Compound	Symmetry	Method	Near-Fermi-level density of states (DOS, window half-width ≈ 0.2 eV) [states/eV per atom]
Co1 Ni2 Si6	P-3m1	r2SCAN	0.165
Pt1 Se4 Zr1	P-3m1	vdW-DF-cx	0.150